First-principles data

* bare GaAs(110), Sn atom (bonded to 3 N, and to As of the surface) of intact adsorbed Sn(NMe2)4, coverage 0.74 per nm²: r2SCAN+rVV10 (remark: partly dissociated, with a bond stretched by over 18%) shortest Sn–N bond length 2.05 Å, Sn-N bond length (max) 2.19 Å, adsorbate–surface Sn–As bond length 2.65 Å, perpendicular height above the outermost heavy atom of the adsorbate-free substrate 2.2 Å